First-principles data

| crystal | symmetry | functional | average Ag Bader charge [e] | average Au Bader charge [e] | average In Bader charge [e] |
|---|---|---|---|---|---|
| AgAu₂In₂ | P4/mbm, #127 | r²SCAN | 0.05 | -0.77 | 0.75 |